Computed values

ZrRu2Ge2 (space group I4/mmm) / HSE / formation energy -0.62 eV/atom
NbSeSH (space group R3m), superlattice with a 2 + 2 repeat / rVV10 / formation energy -0.82 eV/atom
V5Pt (space group Cmmm) / r²SCAN / formation energy -0.32 eV/atom
HfZrNi2Au2Si4 (space group P-4m2), superlattice with a 1 + 1 repeat / r²SCAN / formation energy -0.49 eV/atom
LaAlTeSe (space group Pm), 1 + 1 superlattice / r²SCAN / formation energy -1.35 eV/atom
Mg2Zn2S2SeTe (space group Pmm2), superlattice with a 1 + 1 repeat / AM05 / formation energy -0.83 eV/atom
ZrSeS (space group P2/m) / r²SCAN+D3(BJ) / formation energy -1.72 eV/atom
Ru3As2 (space group P-3m1) / r²SCAN / formation energy -0.13 eV/atom
BaLi2O2 (space group I4_1/amd) / r²SCAN / formation energy -2.15 eV/atom
TaIrP (space group Pnma) / HSE (remark: doubtful: it includes the strain energy of another functional's geometry) / formation energy -0.82 eV/atom
Ti2Pd3Pt3 (space group R-3m), superlattice with a 2 + 2 repeat / MS-B86bl (remark: doubtful: it includes the strain energy of another functional's geometry) / formation energy -0.84 eV/atom
ZnGaPO (space group Pmc2_1) / DFT-LDA (remark: doubtful: it includes the strain energy of another functional's geometry) / formation energy -0.87 eV/atom